We ran transition-state theory with Eckart tunneling on PW6B95-D3(BJ)//ωB97X-D3(BJ) on the gas-phase formation of MoF₄ and HCl from MoClF₃ and HF by protonolysis (remark: the same calculation in ωB97M-V missed its lab check on rates) and found that its log₁₀ of the second-order rate constant (cm³ molecule⁻¹ s⁻¹) in the infinite-pressure limit at 100 °C is -19.1, its log₁₀ of the second-order rate constant (cm³ molecule⁻¹ s⁻¹) in the infinite-pressure limit at 200 °C is -17.8, its log₁₀ of the second-order rate constant (cm³ molecule⁻¹ s⁻¹) in the infinite-pressure limit at 300 °C is -16.9 and its log₁₀ of the second-order rate constant (cm³ molecule⁻¹ s⁻¹) in the infinite-pressure limit at 400 °C is -16.3.